formula & functional & remark & penetration barrier through the sheet from the most stable site [eV] \\
\hline
one V atom on free-standing monolayer h-BN with a 21.8° tilt boundary of pentagons and heptagons, with N-N bonds & RPBE on r2SCAN+rVV10 geometries & not checked against measurements & 3.23 \\
isolated Nb atom on defective free-standing ML 1T-TiS₂ (one V_S, upper S sublayer) & RPBE on r2SCAN+rVV10 geometries & not checked against measurements; assumes that the spin changes freely; a lower state that displaces an atom of the sheet isn't counted; a site away from the opening is lower & 1.53 \\
isolated Ga atom on a suspended pristine 1H-WSe₂ monolayer & r2SCAN+rVV10 & not checked against measurements & 3.52 \\